## rhombohedral Ga$_5$PAs$_3$Sb (#160)
PBEsol results
shear modulus (VRH average): 38.96 GPa
VRH Young's modulus: 97.73 GPa
second-order elastic constant C$_{11}$: 122.8 GPa
second-order elastic constant C$_{12}$: 42.35 GPa
second-order elastic constant C$_{13}$: 32.68 GPa
second-order elastic constant C$_{33}$: 135.5 GPa

## tetragonal Zn$_2$GeO$_4$ (#122), under 9 GPa
r2SCAN results
calculated band gap: 2.7 eV
experiment: Zn2GeO4 (R-3) at ambient pressure: band gap 4.68 eV

## Cs2PdClBr3 (Amm2)
PBEsol results
lowest Γ-point phonon frequency excluding acoustic modes (imaginary reported as negative): 50.48 cm-1
average electronic part of the relative permittivity: 2.944
long-wavelength refractive index n$_∞$ averaged over polarisation directions: 1.716

## rocksalt AgCl, uniaxial [111] strain of +0.8%
r2SCAN results
strain energy: 0.070 meV per atom
uniaxial normal stress (compression negative): 0.132 GPa